Simulation summary

Task: estimate the HSE06@PBE result for the (11-20) surface of trigonal ordered ZnS0.75Se0.25 (No. 156) (t_film = 5.7 Å).
Answer: calculated smallest direct gap 3.844 eV

Task: estimate the DFT-LDA result for the (100) surface of HfSnO4 (Cmmm) (10.2 Å film).
Answer: ionization energy 7.6 eV

Task: estimate the PET-MAD-S 1.6 (machine-learned potential) result for the (11-20) surface of SrAlGe (P-6m2) (4.3 Å film).
Answer: surface energy 0.9 J/m²

Task: estimate the PBE0@PBE result for hexagonal MgNa6O4 (No. 186).
Answer: calculated widest gap near the Fermi level 4.312 eV and calculated gap between filled and empty levels 4.312 eV

Task: estimate the DFT-LDA result for tetragonal Al2CuAg (No. 99).
Answer: density of states within about 0.2 eV of the Fermi level 0.364 states/eV per atom and mean Fermi velocity 8.664 10⁵ m/s

Q: What does PBE+D3 give for trigonal ordered SnSSe0.5Te0.5 (No. 156) (remark: doubtful)?
A: The density of states within about 0.4 eV of the Fermi level is 0.258 states/eV per atom.

Task: estimate the PET-MAD-S 1.6 (machine-learned potential) result for trigonal Al2GaSbAs2 (No. 156).
Answer: volume 25 Å³ per atom

Q: What does DFT (PBE) give for the (010) surface of Pd4Ni2Si3 (Amm2) (5.3 Å film)?
A: The density of states within about 0.2 eV of the Fermi level is 0.362 states/eV per atom.